Computed values

orthorhombic HgSnSTe (space group Pmm2, #25) was studied in LDA, where its bulk modulus equals 39 GPa. Within PET-OMat-S (machine-learned potential), tetragonal VLi2S2 (space group P-4m2, #115) is found to have a bulk modulus of 35 GPa.